Calculated properties

Within rev-vdW-DF2, an isolated sheet of MoSeTe (Pm, No. 6) (2 layers) (remark: doubtful) is found to have a vacuum work function of 4.58 eV.